crystal; space group; system; theory; remark; result
Mo; Im-3m; ordered substitutional alloy with Ti occupying 1/16 of the Mo sites, charge-neutral Mo15Ti cell with Pm-3m symmetry, uniaxial tensile loading along [100], all other stress components relaxed to zero; RPBE; "not checked against measurements; earlier instabilities weren't tested; too small to tell from the k-mesh's error"; Δσ_ideal/σ_ideal(pure host) -0.3 %
intermetallic Al3Zr; I4/mmm; freestanding (001) thin film (t = 5.38 nm), D0₂₃, 37 atomic layers, symmetric Al termination, cleaved 2.14 Å above the next Al–Zr plane; r²SCAN; not checked against measurements; "excess energy with respect to bulk at 0 K with metallic aluminum as the reference for surplus atoms 0.056 eV per atom; surface energy per nominal area at 0 K (excess atoms referenced to Al metal) 1.42 J/m^2"
Si; -; palladium interstitial, defect charge q = 0, n_def = 1 × 10^20 cm^-3, T = 300 K, RTA solution; PBEsol (partly with r2SCAN force constants) + T-matrix and Boltzmann transport; "the same calculation in r2SCAN missed its lab check; rough, as an atom is too loosely held to be harmonic"; "frequency up to which the spectral thermal conductivity integrates to 50% of κ_lat 3.0 THz; phonon MFP at 50% thermal conductivity accumulation 130 nm"
surface reaction N2H4(ads) → 2 NH2(ads) on Rh(211) with 1.7 EtCp per nm² coadsorbed; -; surface cell area 1.78 nm²; rev-vdW-DF2; "this method missed its lab check on clean surfaces' barriers; any barrier to entering the layer is left out"; apparent activation barrier, referenced to the gas-phase reactant -1.17 eV
the reaction Hacac* → acac* + H* on Al-terminated Ni2Al3(10-11); -; Hacac: acetylacetone (enol), acac: acetylacetonate; rev-vdW-DF2; -; "breaking O-H bond distance at the TS 1.29 angstrom; absolute value of the transition-state imaginary frequency, frozen slab 1208 cm-1; net adsorbate charge at the transition state from Bader analysis -2.58 e; zero-point energy correction to the forward activation energy -0.20 eV"
gas-phase protonolysis Rh(hfac)(CO)2 + N2H4 → Rh(NH2NH)(CO)2 + Hhfac; -; Hhfac: hexafluoroacetylacetone (enol), hfac: hexafluoroacetylacetonate; ωB97M-V//ωB97X-D3(BJ); "this method missed its lab check on activation energies; DFT didn't confirm the whole path"; ΔHTS (298 K, singlet, step 1 of 2, vs. separated reactants) 21.6 kJ mol⁻¹
amorphous ternary oxide containing indium and gallium in a mole ratio of 3 to 1; -; "In atom (bonded to 6 O; 3.95 Å from the defect) at an O vacancy holding one H (charge +1; as H on metal; the missing O was bonded to 3 In and 1 Ga; nearest metals In at 2.0 Å, In at 2.4 Å, Ga at 2.5 Å, In at 2.6 Å and In at 2.8 Å)"; HSE06 on r2SCAN geometries; "such values missed their lab check, which had only other elements; a learned potential made the glass; includes a lasting rearrangement of the glass; the sign means little, as η is near 1"; ¹¹⁵In quadrupole coupling C_Q (eQV_zz/h) 194 MHz
plasma-free ALD of Ni metal on Ni(111) by successive pulses of Ni(CO)4, CH3CH2I and H2; -; doses: 10 Pa for 2 s then 100 Pa for 10 s then 100 Pa for 10 s, with 5 s purges; a mean-field microkinetic model on RPBE//rev-vdW-DF2 (worse than guessing on published processes); "this model missed its lab check; the model has no sink for the precursor's carbon, so any that stays limits growth; unlimited, CVD-like growth from an endless supply of gas"; "net GPC (Ni, 300 °C) 170000 atoms/nm²; net GPC (Ni, 400 °C) 160000 atoms/nm²"
monoclinic Ga2O3; -; indium replacing gallium, oct. Ga site, charge state 0; r2SCAN + T-matrix; not checked against measurements; lowest resonance frequency in phonon scattering from the phase shifts, including broad resonances 3.2 THz
amorphous InGaZnO4 of low density (5.24 g/cm³); -; O atom (neighbours Ga at 1.85 Å (which has 4 O), Zn at 2.10 Å (4 O), In at 2.22 Å (5 O), In at 2.25 Å (5 O)), defect-free, quenched sample 7, 1 eV broadening, energy scale calibrated to ZnO's measured peak; LAK with a full core hole on r2SCAN geometries; "such values missed their lab check; a learned potential made the glass"; "O K-edge absorption onset at a cross section of 0.25 Mb 532.02 eV; E_centroid (O K-edge XAS, 528–548 eV) 538.46 eV; photon energy of the 1st of 4 absorption maxima at the oxygen K edge 533.7 eV; energy of the 2nd of 4 peaks in the O K-edge XANES 537.1 eV; energy of the 3rd of 4 peaks in the O K-edge XAS spectrum 539.2 eV; O K-edge XAS peak position (4th of 4 peaks) 541.5 eV"
amorphous In-Zn oxide (In:Zn = 1:2); -; "O atom (bonded to 2 In and 1 Zn; 3.92 Å from the defect) at an O vacancy holding two H (charge +2; as one H on metal and a hydroxyl; the missing O was bonded to 1 In and 3 Zn; nearest metals Zn at 1.7 Å, In at 1.9 Å, Zn at 2.2 Å, Zn at 2.7 Å and In at 3.3 Å)"; HSE06 on r2SCAN geometries; "such values missed their lab check; a learned potential made the glass"; ¹⁷O NMR quadrupolar coupling parameter C_Q 4.55 MHz
β-Si3N4(10-10) with surface densities of 4.5 nm⁻² for NH2 and 4.5 nm⁻² for NH; -; band of the rock of NH2 bonded to Si (4 modes per cell) at the reacting site before the step N-H* + Hf(NMe2)4 → N-Hf(NMe2)3* + HNMe2, cell area 1.3 nm²; r2SCAN+rVV10; such values missed their lab check in r2SCAN+rVV10; "minimum harmonic wavenumber among the band's modes 927 cm-1; highest harmonic frequency in the band 938 cm-1"
gallium arsenide (GaAs); -; silicon-hydrogen pair (Si_Ga–H_i), charge +1, spin 1/2, about C3v symmetry, nucleus: Si with 1 H at 1.54 Å and 3 As at 2.36 Å, part of the defect, 3.4 Å from the atom with the most spin; DD-PBE0 on HSE06 geometries; this charge is never the stable one; spin density integrated over the atom's Voronoi cell 0.129 electrons
first saddle point for aqueous hydrolysis of the Si-N bond of SiF3-NHSi(OH)3, a cluster model of silicon nitride, by water; -; "3 further explicit waters, in pure water, associative path; at this point: Si-O forms"; B3LYP-D4/C-PCM; -; "Si–N distance to the leaving group 1.666 angstrom; magnitude of the imaginary frequency ν‡ 40 cm-1; forming Si–O bond distance 3.236 angstrom; angle between the incoming and leaving groups at the reaction center 66 degrees"
gaseous Ir(EtCp)(C2H4)2; -; name: (ethylcyclopentadienyl)bis(ethylene)iridium; G0W0@ωB97X-D3(BJ)//ωB97X-D3(BJ); not checked against measurements; "binding energy of occupied level 25, counted from the highest, with levels of like energy grouped 24.8 eV; binding energy of occupied level 26, counted from the highest, with levels of like energy grouped 27.3 eV"
amorphous SiO2 (densified); -; reaction Si-O + HCl → Si-Cl + H-O of one molecule with one Si-O bond, average of 3 typical bonds; rev-vdW-DF2 on r2SCAN+rVV10 geometries; "the same calculation in r2SCAN+rVV10 missed its lab check on reaction energies; the glass is a bond-switching model; at some sites the attacked bond doesn't fully break"; ΔrE relative to the infinitely separated molecule and glass, negative if exoergic 1.88 eV